Computed values

Within r2SCAN, (O2)_i in a-InGaO (In:Ga = 1:2) (void-adjacent site where it sits as triplet O2 in charge state 0, neither O bonded to a metal, EF at the CBM, relative to O2 gas) (remark: a learned potential made the glass; not checked against measurements, and a related check on crystals missed; without dispersion; one site in one model) is found to have an E^f (q = 0) of 0.87 eV.
Within optB88-vdW//r²SCAN+rVV10, aniline adsorbed on non-crystalline Al2O3 with an areal fluorine density of 7.2 atoms nm⁻² (simulation cell cross-section 1.11 nm²) (remark: not checked against measurements; includes a rearrangement of the surface; one patch of a glass that a learned potential made; the slab has a lower form) is found to have a molecular adsorption energy (negative if bound) of -2.09 eV.
Within r²SCAN+rVV10, one Ta atom on a free-standing octahedral (1T) PtS2 monolayer missing one S atom from the upper face and a nearest S atom from the lower face (remark: this method missed its lab check; may not be converged; the empty opening is metastable) is found to have a relative energy of the permeation transition state (reference: isolated atom) of -6.87 eV and a transition-state energy for passing through the sheet, relative to bulk Ta of 1.44 eV.
Within harmonic transition-state theory on optB88-vdW//rev-vdW-DF2, the reaction Mo((CH3)3CN)(N(CH3)2)* → Mo((CH3)3CN)* + N(CH3)2* on Si-terminated Mo3Si(110) (remark: the same calculation in rev-vdW-DF2 missed its lab check on barriers) is found to have a log10 of the rate constant of the forward reaction in s⁻¹ at 200 °C of 2.1, a log10 of the rate constant of the forward reaction in s⁻¹ at 300 °C of 4.0, a log10 of the rate constant of the forward reaction in s⁻¹ at 400 °C of 5.3 and a log10 of the site-normalized backward rate constant in s⁻¹ at unit coverages, 300 °C of 7.7.